Calculations on a neutral molybdenum-site vacancy (site 3 of 3) in monoclinic TiMo3S6Se2 (Pm) (24-atom cell, from the pure elements) with vdW-DF-C09 (remark: doubtful: it includes the strain energy of another functional's geometry) yield a ΔEf of 6.03 eV. With r2SCAN meta-GGA, we obtain for Pt4PdZn5 (P4/mmm) a unit-cell parameter a of 2.859 Å, a c of 17.26 Å, a ρ of 14.29 g cm⁻³, a mean NN distance of 2.655 Å and a min. internuclear distance of 2.643 Å. With HISS, we obtain for the (0001) surface of MgCoO3 (R-3) (9.0 Å film) a largest local magnetic moment (spin contribution) of 1.121 μB. With DFT-LDA, we obtain for Ir3Ni5Si8 (Cm) a N(E) within ~0.4 eV of EF of 0.240 states/eV per atom.